Computed values

| compound | space group | theory | average Mn Bader charge [e] | average P Bader charge [e] | average O Bader charge [e] |
|---|---|---|---|---|---|
| Mn₂P₄O₁₃ | C222₁ | r2SCAN+U | 1.99 | 3.90 | -1.51 |